First-principles data

Formula, Case, Method, Remark, "Mean ICOHP per H–Si bond, added H with 1 Si neighbours [eV]", Average H–Si ICOBI of added H atoms coordinated to 1 Si
"Si(110):H with one H on every top-layer Si atom, after uptake of 0.8 HF per nm²", simulation cell with a 1.25 nm² cross-section parallel to the surface, r2SCAN+rVV10, "a rebuilt layer, which a real surface needn't reach; from a provisional projection", -5.95, 0.87